Calculated properties

When interstitial H near the interface of amorphous Al2O3 on ZnO(11-20) (1.8 Å into the amorphous Al2O3 from interface 1, bonded to 1 O at charge +1, bonded to 1 Al at charge -1) is calculated with HISS (remark: one site in one model; a metastable level in HSE06; the same calculation in HSE06 missed its lab check), the Et − Ev (0/-1), ZnO is 2.22 eV.